{"formula": "simple cubic elemental antimony", "case": "under 1 GPa", "xc": "PBE", "average electron speed at the Fermi level [10⁵ m/s]": 15.97}
{"formula": "MgRh intermetallic", "sg": "Pm3̄m, #221", "case": "lattice parameters set to MgAg values", "xc": "SCAN", "average electron speed at the Fermi level [10⁵ m/s]": 6.242}
{"formula": "RuCu₂ intermetallic", "sg": "Fm3̄m, #225", "xc": "PBE", "remark": "doubtful", "average electron speed at the Fermi level [10⁵ m/s]": 2.630}
{"formula": "PdPt3", "sg": "Pm-3m", "xc": "r2SCAN", "remark": "doubtful", "average electron speed at the Fermi level [10⁵ m/s]": 2.971}
{"formula": "IrCo3", "sg": "Pm-3m", "xc": "PBE", "remark": "doubtful", "average electron speed at the Fermi level [10⁵ m/s]": 2.858}
{"formula": "sodium copper fluoride NaCuF₂", "sg": "P4/mmm, #123", "xc": "PBE", "average electron speed at the Fermi level [10⁵ m/s]": 1.796}
{"formula": "BaPtSb", "sg": "P-6m2", "xc": "TPSS", "remark": "doubtful", "average electron speed at the Fermi level [10⁵ m/s]": 4.399}
{"formula": "ThGa2", "sg": "P6/mmm", "case": "+1.5% biaxial strain in the (0001) plane", "xc": "PBEsol", "remark": "doubtful", "average electron speed at the Fermi level [10⁵ m/s]": 4.103}
{"formula": "TiTaRu2", "sg": "Fm-3m", "case": "at 6 GPa", "xc": "LDA+SOC", "average electron speed at the Fermi level [10⁵ m/s]": 3.341}
{"formula": "alpha-Zr", "sg": "P63/mmc", "xc": "PBEsol", "remark": "doubtful", "average electron speed at the Fermi level [10⁵ m/s]": 2.871}
{"formula": "W₂Cr intermetallic", "sg": "P3̄m1, #164", "xc": "PBE", "remark": "doubtful", "average electron speed at the Fermi level [10⁵ m/s]": 4.646}
{"formula": "Co1 O1 Pd1 S1", "sg": "R3m, #160", "xc": "PBE", "average electron speed at the Fermi level [10⁵ m/s]": 2.843}
{"formula": "tungsten monophosphide (WP)", "sg": "P6₃mc, #186", "xc": "SCAN", "remark": "doubtful", "average electron speed at the Fermi level [10⁵ m/s]": 4.609}
{"formula": "elemental selenium (Se)", "sg": "Pm3̄m, #221", "case": "under biaxial strain of +3.6% in the (001) plane, other dimensions fixed", "xc": "PBE", "remark": "doubtful", "average electron speed at the Fermi level [10⁵ m/s]": 14.28, "E_strain [meV per atom]": 29.20}
{"formula": "L12 HfAl3", "sg": "Pm-3m", "xc": "PBE", "remark": "doubtful", "average electron speed at the Fermi level [10⁵ m/s]": 7.571}
{"formula": "LuIn3", "sg": "Pm-3m", "xc": "SCAN", "remark": "doubtful", "average electron speed at the Fermi level [10⁵ m/s]": 7.778}
{"formula": "gallium germanide GaGe", "sg": "P6₃mc, #186", "xc": "rVV10", "remark": "doubtful", "average electron speed at the Fermi level [10⁵ m/s]": 8.730}
{"formula": "hexagonal close-packed strontium", "xc": "AM05", "remark": "doubtful", "average electron speed at the Fermi level [10⁵ m/s]": 2.455}
{"formula": "B2 TiOs", "sg": "Pm-3m", "xc": "r2SCAN", "remark": "doubtful", "average electron speed at the Fermi level [10⁵ m/s]": 6.476}
{"formula": "HfN", "sg": "P63/mmc", "case": "+1% biaxial strain in the (0001) plane", "xc": "PBEsol", "remark": "doubtful", "average electron speed at the Fermi level [10⁵ m/s]": 4.827}
{"formula": "S1 Te1 W1", "sg": "P3m1, #156", "case": "lattice parameters set to HfSTe values", "xc": "PBE+rVV10L", "average electron speed at the Fermi level [10⁵ m/s]": 1.538}
{"formula": "hexagonal close-packed elemental sodium", "xc": "PBEsol", "remark": "doubtful", "average electron speed at the Fermi level [10⁵ m/s]": 10.61}
{"formula": "lithium indium ditelluride (LiInTe₂)", "sg": "R3̄m, #166", "xc": "PBE+D3", "average electron speed at the Fermi level [10⁵ m/s]": 3.752}
{"formula": "ordered RuGe₀.₅Si₀.₅", "sg": "P4/mmm, #123", "xc": "revTPSS", "remark": "doubtful", "average electron speed at the Fermi level [10⁵ m/s]": 7.803}
{"formula": "VNiSi", "sg": "F-43m", "xc": "LDA", "average electron speed at the Fermi level [10⁵ m/s]": 1.541, "spin polarization P close to the Fermi level [%]": 64.27, "largest local spin magnetic moment μ_spin [μ_B]": 0.612}
{"formula": "Br1 N1 Na1 Ti1", "sg": "R3m, #160", "xc": "SCAN", "average electron speed at the Fermi level [10⁵ m/s]": 2.480, "largest local spin magnetic moment μ_spin [μ_B]": 0.838}
{"formula": "thallium phosphide (TlP)", "sg": "Pm3̄m, #221", "xc": "r2SCAN", "remark": "doubtful", "average electron speed at the Fermi level [10⁵ m/s]": 9.093}
{"formula": "titanium monoaluminide (TiAl)", "sg": "Cmmm, #65", "xc": "r2SCAN", "remark": "doubtful", "average electron speed at the Fermi level [10⁵ m/s]": 4.091}
{"formula": "AgGaOS", "sg": "P3m1", "xc": "PBE", "remark": "doubtful", "average electron speed at the Fermi level [10⁵ m/s]": 2.612}
{"formula": "In", "sg": "Fm-3m", "xc": "PBEsol", "remark": "doubtful", "average electron speed at the Fermi level [10⁵ m/s]": 13.78}
{"formula": "Sn2AsBr", "sg": "Amm2", "xc": "rev-vdW-DF2", "average electron speed at the Fermi level [10⁵ m/s]": 4.223}
{"formula": "SrPb₃ intermetallic", "sg": "Pm3̄m, #221", "case": "biaxial ε_∥ = +3%, (111) plane", "xc": "SCAN", "remark": "doubtful", "average electron speed at the Fermi level [10⁵ m/s]": 5.321}